Calculations on NiAl$_{4}$ (space group I4/mmm, no. 139) with GGA-PBEsol yield a lowest zone-center optical phonon frequency (negative if imaginary) of 84.62 cm⁻¹.
With GGA-PBEsol, we obtain for PdAu$_{2}$Zn$_{2}$ (space group R$\bar{3}$m, no. 166) (P = 4.5 GPa) a lowest zone-center optical phonon frequency (negative if imaginary) of 102.7 cm⁻¹.
Calculations on RbKO6 (space group C2/m) with r²SCAN yield a lowest zone-center optical phonon frequency (negative if imaginary) of 45.57 cm⁻¹.
Calculations on ZrSi$_{2}$C$_{3}$ (space group Imm2, no. 44) (under uniaxial strain of -3% in the [010] direction) with GGA-PBEsol yield a lowest zone-center optical phonon frequency (negative if imaginary) of 158.7 cm⁻¹.